DFT results

According to PBEsol0, Al4SeS3 (P3m1) has a calculated band gap of 2.6 eV.

At the revPBE level, ordered Cs0.5K0.5F (P4/mmm) (at the lattice parameters of CsRbF2) shows a calculated band gap of 5.3 eV.

According to SevenNet-0 (machine-learned potential), Cd4GeSiO8 (I-4) has a lowest optical phonon at the zone centre (negative if imaginary) of 54.48 cm⁻¹.

At the AM05 level, ordered InP0.75As0.25 (P-4m2) shows a volume of 27 Å³/atom.